First-principles data

At the DFT (PBE) level, CoNi2Si6 (space group P-3m1) shows a N(E) within ~0.2 eV of EF of 0.193 states/eV per atom.